{"formula": "LaCuO3", "sg": "Pbcm", "xc": "HISS", "theoretical smallest direct gap [eV]": 3.302}
{"formula": "Y5PdAl4", "sg": "P4/mmm", "case": "neutral Y vacancy (site 1 of 3), 40-atom cell, from the pure elements", "xc": "PET-OMat-S (machine-learned potential)", "formation energy [eV]": 1.26}
{"formula": "orthorhombic Ca2ZrO4", "sg": "Pbam, No. 55", "case": "(010) slab, 9.8 Å film", "xc": "HSE", "electron affinity [eV]": 1.18}
{"formula": "Ge2SnF8", "sg": "C2/m", "case": "sheet, 3 layers", "xc": "r2SCAN+rVV10", "mean distance to the nearest neighbour [Å]": 1.929, "height between the outermost atoms [Å]": 12.70, "mean spacing of the layers [Å]": 4.978}
{"formula": "monoclinic Cs2PbBr4", "sg": "C2/m, No. 12", "case": "(100) slab, 12.5 Å film", "xc": "HISS+SOC", "theoretical band gap [eV]": 3.62}
{"formula": "rhombohedral Ta3C2", "sg": "R-3c, No. 167", "xc": "TM", "remark": "doubtful: it includes the strain energy of another functional's geometry", "formation energy [eV/atom]": -0.67}
{"formula": "cubic KHgTlTe", "sg": "F-43m, No. 216", "case": "(110) slab, 5.7 Å film", "xc": "HSE", "remark": "doubtful: the cells may differ in a second way, such as a distortion that only some of them made, so their differences needn't come from the stated change", "theoretical band gap [eV]": 1.78}
{"formula": "monoclinic CaPd6Cu6", "sg": "C2/m, No. 12", "case": "neutral palladium-site vacancy (V_Pd) (site 2 of 3), 26-atom cell", "xc": "LDA", "density of states within about 0.4 eV of the Fermi level [states/eV per atom]": 0.364}